formula  symmetry  theory  result
Rb2TeS2F4  C2/m  r²SCAN  density 3.537 g/cm³; mean distance to the nearest neighbour 2.262 Å; lattice constant b 6.263 Å; lattice constant c 5.344 Å; β of the conventional cell 92.19 °; mean distance from S to its nearest neighbour 2.279 Å
InAlB2Sb2P2  Pmm2  r²SCAN  density 4.869 g/cm³; mean distance to the nearest neighbour 2.194 Å; lattice constant a 3.306 Å; lattice constant b 8.215 Å; lattice constant c 5.888 Å; mean distance from P to its 2 nearest neighbours 1.973 Å